DFT results

Q: What does DFT (PBEsol) give for CdPtSeTe (space group No. 123) (remark: doubtful)?
A: The ⟨vF⟩ is 9.009 10⁵ m/s.

Task: estimate the DFT (PBEsol) result for Ag2CuAl (space group P3m1) (-0.8% uniaxial strain along [11-20]) (remark: doubtful).
Answer: ⟨vF⟩ 9.310 10⁵ m/s